Calculated properties

Task: estimate the HSE03 result for Co4ZnGa3 (#166).
Answer: computed band-gap energy 0.00 eV

Task: estimate the HSE06+D3 result for C4H5BrClN3 (P-1).
Answer: electron effective mass m* 3.52 m0

Task: estimate the PET-OMat-S (machine-learned potential) result for Y2Rh5P2 (#123).
Answer: bulk elastic modulus 141 GPa

Q: What does GGA-PBEsol give for Ti3HfC3 (Cmcm)?
A: The DOS near EF (about ±0.4 eV) is 0.397 states/eV per atom, the G_VRH is 141.3 GPa, the modulus of elasticity (Hill average) is 347.1 GPa, the Poisson's ratio (Hill) is 0.228, the longitudinal wave velocity of the polycrystalline aggregate is 7.478 km s⁻¹ and the transverse elastic wave velocity in the polycrystal is 4.437 km s⁻¹.

Q: What does HSE give for Mg3Hg2Se5 (I-4m2) (+1.5% biaxial strain in the (001) plane)?
A: The volume per atom is 27.8 Å^3/atom.

Q: What does HSE06+D3 give for C16H4Cl4N4 (P-1) (at 1.5 GPa)?
A: The computed Eg^dir is 2.342 eV.

Task: estimate the HSE result for FeSbTe (P21/c) (+1.5% uniaxial strain along [100]).
Answer: lattice parameter a 6.528 Å, unit-cell edge length b 6.333 Å, cell parameter along the c axis 6.459 Å, density 8.421 g/cm^3, average distance from each atom to its closest neighbor 2.506 Å and min. Fe–1NN distance 2.463 Å
As measured, unstrained FeSbTe (arsenopyrite type, P21/c) has a density of 7.97 g/cm³ (298 K, X-ray density).

Task: estimate the LDA result for Pt3Ni3Ge4 (Cm) (at 10 GPa).
Answer: computed band-gap energy 0.00 eV

Q: What does r²SCAN give for Be2Zn3SSe4 (#160)?
A: The reciprocal of the direction-averaged inverse hole effective mass is 0.389 m0.

Task: estimate the r²SCAN result for Sr4Mg5La (#123).
Answer: volume per atom 35.7 Å^3/atom

Task: estimate the HSE result for Cd3Hg2S4Se (#119).
Answer: volume per atom 26.4 Å^3/atom

Task: estimate the HSE12s result for CdZn5Ga4 (R-3m).
Answer: DOS near EF (about ±0.2 eV) 0.231 states/eV per atom